DFT results

PBEsol predicts that the band of the antisymmetric N-H stretch of NH2 bonded to Si (the higher in wavenumber of 2 such; one mode per cell) at the reacting site after the step N-H* + MoO2Cl2 → N-MoO2Cl* + HCl on dimerized Si(100)-(2×1) slab with one Si–NH2 and one Si–H bond per dimer (all Si–NH2 on the same side of the row) (1.2 nm² cell) (remark: the product may have lower forms) has a harmonic wavenumber of 3516 cm-1.

ωB97M-V/C-PCM//B3LYP-D4 gives the aqueous cleavage of the Si-N bond of Si(NH2)2F-NHSiH3 (a cluster model of silicon nitride) by water (helped by H2SO4) (3 further explicit waters, etchant at 1 mol/L, its parts already together, associative path) (remark: this method missed its lab check; in ωB97M-V/SMD it lies below a neighboring minimum, so is no barrier from that side) a Gibbs energy of the first transition state relative to the separated reactants (Si-O forms, 25 °C) of 2.8 kJ/mol, a Gibbs energy of the fourth transition state relative to the separated reactants (H transfer, 25 °C) of -77.2 kJ/mol and a Gibbs energy of the eighth transition state relative to the separated reactants (H transfer, 25 °C) of -102.3 kJ/mol.

ωB97M-V//r2SCAN+rVV10 gives the reaction Al(OCH3)2* + F* + Si(CH3)3(OCH3)(g) → Al(OCH3)3* + SiF(CH3)3(g) at a top Al atom (originally bonded to 2 O and 2 F) on amorphous Al2O3 surface with an F coverage of 7.2 nm⁻² (1.11 nm² cell) (remark: not checked against measurements; a state may be metastable; one patch of a glass that a learned potential made; the surface is metastable, as it has a lower form) a reaction energy of the ligand's uptake of 0.29 eV.

PBEsol predicts that perovskite SrTiO3 with 1 Ga and 1 Ta both substituting for Ti per 4 formula units (lowest arrangement found, stress-free, space group P4, pseudocubic axes a ≤ b ≤ c) (remark: not checked against measurements; functionals disagree on whether it's polar; the cell is polar, so this may be a frozen ferroelectric's response; omits the quantum motion that keeps real SrTiO3 non-polar; includes local shifts around the defects) has an ionic polarization from formal charges of 5.5 μC/cm².

ωB97M-V//ωB97X-D3(BJ) predicts that the gas-phase dissociation MeCpH⁺ → MeCp⁺ + H (parent molecule: 1-methylcyclopentadiene) (remark: not checked against measurements; a ground state's spin is unsure) has a dissociation energy at 0 K of 3.53 eV.

HSE06 (relaxed in HSE06) + transition-state theory with r2SCAN prefactors gives H interstitial in an amorphous Ga-Zn mixed oxide (Ga:Zn = 1:1 by moles of metal) (162-atom sample no. 6) (remark: a learned potential made the glass; the activation energy is too high, to judge by measurements) a log10 of the defect's diffusivity in cm²/s (at 100 °C, Fermi level at the conduction band minimum, with trapping at charge -1) of -17.9, a log10 of the defect's diffusivity in cm²/s (at 200 °C, Fermi level at the conduction band minimum, with trapping at charge -1) of -14.5, a log10 of the defect's diffusivity in cm²/s (at 300 °C, Fermi level at the conduction band minimum, with trapping at charge -1) of -12.3 and a log10 of the defect's diffusivity in cm²/s (at 400 °C, Fermi level at the conduction band minimum, with trapping at charge -1) of -10.8.

scalar-relativistic CCSD(T) predicts that an isolated pair of neutral Zr and Ta atoms (lowest electronic state found, relative to the separate atoms) (remark: not checked against measurements) has an interaction energy (0.4 Å apart) of 6747.3 eV, an interaction energy (0.45 Å apart) of 4742.2 eV, an interaction energy (0.5 Å apart) of 3351.0 eV, an interaction energy (0.6 Å apart) of 1750.4 eV, an interaction energy (0.7 Å apart) of 992.6 eV and an interaction energy (0.8 Å apart) of 589.9 eV.

LAK on r2SCAN geometries predicts that an O atom (bonded to 1 Ga and 2 Zn at 1.84 to 2.09 Å) in InGaZnO4 (amorphous, low density, 5.24 g/cm³) (defect-free, quenched sample 1) (remark: such values missed their lab check; a learned potential made the glass) has a quadrupole coupling C_Q of ¹⁷O of 3.60 MHz.

HISS predicts that a Pt atom occupying a Ga lattice site (Pt_Ga) in β-Ga2O3 (on the Ga site with 6 O neighbours at a mean 2.00 Å, net spin 0 μB at charge +1 and 1 μB at charge 0) (remark: this method missed its lab check) has a transition level above valence band (+1/0) of 4.06 eV and a transition level below conduction band (+1/0) of 1.33 eV.

r2SCAN with HSE06 band edges predicts that an Ar interstitial (Ar_i) in hexagonal La2O3 (P-3m1, #164) (remark: the carriers may be the host's own; a lower state may be missing; the guest may have taken a host atom's site; a further charge may be stable) has a highest stable charge of 2 e.

optB88-vdW//r2SCAN+rVV10 predicts that the reaction Ru(tmm)(CO)3 → Ru(tmm)(CO)2* + CO* (Ru(tmm)(CO)3 = tricarbonyl(trimethylenemethane)ruthenium) at a full inhibitor layer of butylamine (bound by BuNH2 → C4H10N* + ½ H2; 6.1 per nm²) on bare Cu(111) (1.48 nm² cell) (remark: not checked against measurements; a surface atom is drawn up, over an unknown barrier; from a constrained structure, not a true saddle) has a transition-state energy (relative to the separated reactants) of 4.23 eV, an activation barrier (from the adsorbed state) of 4.63 eV and a shift of the transition-state energy by the inhibitor (inhibited less uninhibited surface, each at its best site) of 4.27 eV.

HSE06 on r2SCAN+rVV10 geometries gives polar orthorhombic (Pca21) Hf0.5Zr0.5O2 with Al on 6.25% of the cation sites and compensating vacancies on 1.56% of the O sites ((111) film at 0% biaxial strain, one quasi-random Hf15Zr15Al2O63 cell, lowest unconstrained path found for polarization reversal in 32 formula units) (remark: not checked against measurements; the saddle is unconfirmed) a switching barrier of 21.5 meV per formula unit.